ordered Si<sub>0.5</sub>Ge<sub>0.5</sub> (Imm2) (-1.2% biaxial strain in the (110) plane) was studied in HSE06@PBE (remark: doubtful: the k-points may have missed a band edge, or a crossing of bands), where its calculated largest gap near E<sub>F</sub> equals 1.009 eV and its calculated energy gap between occupied and unoccupied states equals 1.009 eV. Measurements on Si0.5Ge0.5 (alloy, amorphous) find an optical gap of 1.45 eV (film, hydrogenated a-Si,Ge:H, about 50 at.% Ge, glow discharge, Tauc plot).

Within r2SCAN meta-GGA, intermetallic Pb<sub>3</sub>Sn (0001) (P6<sub>3</sub>/mmc) (8.5 Å thin film) is found to have a vacuum work function of 3.89 eV.

Ga<sub>2</sub>InAsSb<sub>2</sub> (11-20) (P3m1) (6.6 Å thin film) was studied in DFT (PBE), where its valence band maximum below the vacuum level equals 4.78 eV.

niobium monophosphide (I4<sub>1</sub>md) was studied in MACE-MPA-0+D3(BJ) (machine-learned potential), where its E<sub>f</sub> equals -1.07 eV/atom.

The (10-10) surface of hcp Ag (P63/mmc) (9.9 Å film) was studied in revPBE, where its vacuum work function equals 4.08 eV. Experimentally, Ag (phase not stated) has a work function of 4.26 eV (relatively uncertain, photoemission).

Bi incorporated on the Sn sublattice (BiSn) in tin platinum sulfide SnPtS<sub>4</sub> (P-3m1) ((0001)-oriented, in-plane biaxial strain of +2%, 1 of 4 sites doped) was studied in PBE+D3(BJ), where its cell length a equals 3.687 Å, its unit cell dimension c equals 10.20 Å, its ⟨d<sub>NN</sub>⟩ (dopant site, 6-fold coordination) equals 2.715 Å and its per-atom volume change ΔV/V<sub>0</sub> equals -1.216 %.

Within HSE06 hybrid DFT, a neutral Te-on-Bi antisite (TeBi) in a sheet of BiSrTe<sub>2</sub>F (20 atoms/cell) (remark: doubtful) is found to have a cell spin magnetic moment of 0.000 Bohr magnetons and a largest atomic spin magnetic moment of 0.000 Bohr magnetons.

ordered Al<sub>0.75</sub>Ga<sub>0.25</sub>Te<sub>0.25</sub>Se<sub>0.75</sub> (Cm) was studied in HSEsol, where its calculated band-gap energy equals 1.62 eV.